DFT results

DFT-PBEsol predicts that TlAlPo2 (I4/mcm) (+3% biaxial strain in the (001) plane) has a strain-induced change in total energy of 7.351 meV atom⁻¹ and an average in-plane stress (σxx + σyy)/2 (tensile > 0) of 1.222 GPa.
DFT-r2SCAN predicts that TiCuB (P3̄m1) (+1.5% (0001) biaxial strain) has a strain-induced change in total energy of 4.904 meV atom⁻¹ and an average in-plane stress (σxx + σyy)/2 (tensile > 0) of 4.610 GPa.
DFT-PBEsol gives Lu₂C₂N₄O (C2/c) (-1.5% (001) biaxial strain) a strain-induced change in total energy of 4.341 meV atom⁻¹ and an average in-plane stress (σxx + σyy)/2 (tensile > 0) of -3.761 GPa.
DFT-r2SCAN gives SnSi₇C₂Ge₆ (R3m) (-0.8% (0001) biaxial strain) a strain-induced change in total energy of 1.819 meV atom⁻¹ and an average in-plane stress (σxx + σyy)/2 (tensile > 0) of -1.823 GPa.
r2SCAN+rVV10 predicts that C10H14O4Pt (P-1) (-0.5% biaxial strain in the (001) plane) has a strain-induced change in total energy of 0.024 meV atom⁻¹ and an average in-plane stress (σxx + σyy)/2 (tensile > 0) of -0.131 GPa.
CHGNet 0.3.0 (machine-learned potential) gives VFe5S8 (Pm) (-1.6% biaxial strain in the (001) plane) a strain-induced change in total energy of 1.901 meV atom⁻¹ and an average in-plane stress (σxx + σyy)/2 (tensile > 0) of -1.197 GPa.
r2SCAN+D3(BJ) gives titanium trisulphide (P2₁/m) ([100], [010] shear strain component = +3.6%) a strain-induced change in total energy of 2.648 meV atom⁻¹ and a shearing stress of 1.288 GPa.
DFT-PBEsol predicts that GeSc₂S₂Te₂ (Imm2) (uniaxial strain ε = -0.75% along [010]) has a strain-induced change in total energy of 0.647 meV atom⁻¹ and an axial stress under uniaxial loading (tensile positive) of -1.174 GPa.
MACE-MPA-0 (machine-learned potential) predicts that Co₂SiGe (Cm) (+1.6% [001] uniaxial strain, lateral dimensions fixed) has a strain-induced change in total energy of 3.127 meV atom⁻¹ and an axial stress under uniaxial loading (tensile positive) of 4.895 GPa.
DFT-r2SCAN gives AGS (R3̄m) ([112̄0], [11̄00] shear strain component = +0.75%) a strain-induced change in total energy of 0.124 meV atom⁻¹ and a shearing stress of 0.259 GPa.
MACE-MPA-0 (machine-learned potential) predicts that a 2D sheet of tantalum(IV) sulfide (+1.2% in-plane uniaxial strain perpendicular to the shortest lattice vector) has a strain-induced change in total energy of 1.118 meV atom⁻¹ and a uniaxial stress as force per unit width (positive for tension) of 0.932 N/m.
DFT-PBEsol predicts that zinc-blende mercuric selenide (F4̄3m) ([001], [110] shear strain component = +1.5%) has a strain-induced change in total energy of 0.415 meV atom⁻¹ and a shearing stress of 0.321 GPa.
DFT-PBEsol gives InAlPSb (P2₁/m) (+2% (001) biaxial strain) (remark: doubtful) a strain-induced change in total energy of 5.795 meV atom⁻¹.
GFN1-xTB (tight binding) predicts that CoNi₃Si₈ (Cmmm) (+2.25% (010) biaxial strain) has a strain-induced change in total energy of 2.951 meV atom⁻¹ and an average in-plane stress (σxx + σyy)/2 (tensile > 0) of 1.331 GPa.
PET-OMAD-S (machine-learned potential) gives Ni2GeSi (P21/m) (-2% biaxial strain in the (001) plane) a strain-induced change in total energy of 7.761 meV atom⁻¹ and an average in-plane stress (σxx + σyy)/2 (tensile > 0) of -5.003 GPa.
DFT-r2SCAN gives KNaTl₂Cl₈ (I4̄) (uniaxial strain ε = -1% along [100]) a strain-induced change in total energy of 0.235 meV atom⁻¹ and an axial stress under uniaxial loading (tensile positive) of -0.199 GPa.
PET-MAD-S 1.6 (machine-learned potential) gives Ag2ZnSiSe2Te2 (C2) (-1% uniaxial strain along [100]) a strain-induced change in total energy of 0.360 meV atom⁻¹ and an axial stress under uniaxial loading (tensile positive) of -0.426 GPa.
PET-OMat-S+D3(BJ) (machine-learned potential) predicts that In₄Al₂P₃Sb₂As (R3) (-1.5% (101̄0) biaxial strain) has a strain-induced change in total energy of 3.829 meV atom⁻¹ and an average in-plane stress (σxx + σyy)/2 (tensile > 0) of -1.512 GPa.
MACE-MPA-0 (machine-learned potential) gives Sr3MgFe2O9 (P-3m1) (-1.5% biaxial strain in the (0001) plane) a strain-induced change in total energy of 4.161 meV atom⁻¹ and an average in-plane stress (σxx + σyy)/2 (tensile > 0) of -3.720 GPa.
PET-OMAD-S (machine-learned potential) gives Co₄Ga₃Sn (P4/mmm) (uniaxial strain ε = +0.75% along [100]) a strain-induced change in total energy of 0.306 meV atom⁻¹ and an axial stress under uniaxial loading (tensile positive) of 0.988 GPa.
DFT-r2SCAN gives Sr2AlNbO6 (Fm-3m) (+3.6% uniaxial strain along [111], other dimensions held) a strain-induced change in total energy of 15.96 meV atom⁻¹ and an axial stress under uniaxial loading (tensile positive) of 11.65 GPa.
GFN1-xTB (tight binding) predicts that SiBi4Te7 (P-3m1) (-1.5% biaxial strain in the (0001) plane) has a strain-induced change in total energy of 2.063 meV atom⁻¹ and an average in-plane stress (σxx + σyy)/2 (tensile > 0) of -0.781 GPa.
PET-OMat-S (machine-learned potential) gives lithium carbodiimide (I4/mmm) (+1% (001) biaxial strain) a strain-induced change in total energy of 0.500 meV atom⁻¹ and an average in-plane stress (σxx + σyy)/2 (tensile > 0) of 0.657 GPa.
DFT-PBEsol gives Y₃Cu₄Ge₄ (Immm) (uniaxial strain ε = +3% along [001]) a strain-induced change in total energy of 9.001 meV atom⁻¹ and an axial stress under uniaxial loading (tensile positive) of 5.418 GPa.
DFT-PBEsol gives cubic perovskite lanthanum aluminum oxide (+1% (001) biaxial strain) a strain-induced change in total energy of 2.609 meV atom⁻¹ and an average in-plane stress (σxx + σyy)/2 (tensile > 0) of 3.835 GPa.
TM predicts that MgHgPb₂As₄ (I4̄) (-0.5% (001) biaxial strain) has a strain-induced change in total energy of 0.234 meV atom⁻¹ and an average in-plane stress (σxx + σyy)/2 (tensile > 0) of -0.251 GPa.
PET-OMat-S (machine-learned potential) predicts that Sn2GeSi (R-3m) (+2.4% biaxial strain in the (11-20) plane) has a strain-induced change in total energy of 9.629 meV atom⁻¹ and an average in-plane stress (σxx + σyy)/2 (tensile > 0) of 2.171 GPa.
DFT-PBEsol gives NaMg₂AlSeS₃ (Cm) (-1% (010) biaxial strain) a strain-induced change in total energy of 0.654 meV atom⁻¹ and an average in-plane stress (σxx + σyy)/2 (tensile > 0) of -0.389 GPa.
PET-OMat-S (machine-learned potential) gives MgCN2 (R-3m) (-2% uniaxial strain along [0001]) a strain-induced change in total energy of 4.457 meV atom⁻¹ and an axial stress under uniaxial loading (tensile positive) of -6.233 GPa.
DFT-r2SCAN gives La₃AsS₃ (P2₁/m) (uniaxial strain ε = -0.8% along [001]) a strain-induced change in total energy of 0.442 meV atom⁻¹ and an axial stress under uniaxial loading (tensile positive) of -0.614 GPa.
BEEF-vdW predicts that hexalithium uranate (R3̄m) (+3% [11̄00] uniaxial strain, lateral dimensions fixed) has a strain-induced change in total energy of 4.569 meV atom⁻¹ and an axial stress under uniaxial loading (tensile positive) of 4.106 GPa.
PET-OMAD-S (machine-learned potential) predicts that Zr₅Tl (Cmmm) (+1.6% (010) biaxial strain) has a strain-induced change in total energy of 3.473 meV atom⁻¹ and an average in-plane stress (σxx + σyy)/2 (tensile > 0) of 1.510 GPa.